Computed values

We ran r2SCAN on Mg3ZnTeSe3 in Imma, no. 74 (remark: doubtful) and found that its m_h* (harmonic average over directions) is 0.572 m₀.